At the PBEsol ΔSCF on r2SCAN+rVV10 geometries level, an O atom (in a molecule with no bond to the surface; bonded to S; one of 2 alike) of intact adsorbed MeSO3H on amorphous HfO2 surface at a coverage of 6.7 OH per nm² (surface coverage 0.84 nm⁻²) (remark: its lab check passed, but had no case like this; one small patch, and a learned potential made the glass; at best metastable, as a reacted form is lower) shows an O 1s BE (vs. E_vac of the adsorbate-free surface, one-point calibration to experiment) of 536.79 eV and a XPS chemical shift of O 1s from the substrate component of 2.28 eV. At the r2SCAN ΔSCF on r2SCAN+rVV10 geometries level, an O atom (in C3H9O4Si; bonded to C and Si; accepting an H bond from O) of the adsorbed product of the step O-SiMe2(OMe)* + O3 → O-SiMe(OMe)(OOOMe)* (earlier: SiMe2(OMe)2 binds at O-H and loses OMe as MeOH) on α-cristobalite SiO2(101) with 4.9 single silanols per nm² (coverage 0.61 per nm²) (remark: its lab check passed, but had no case like this; the product may have lower forms) shows an O 1s BE (vs. E_vac of the adsorbate-free surface, one-point calibration to experiment) of 538.54 eV, a XPS chemical shift of O 1s from the substrate component of 0.57 eV, an initial-state O 1s chemical shift referenced to the substrate signal of 0.43 eV and a screening component of the substrate-referenced oxygen 1s binding-energy shift of 0.14 eV.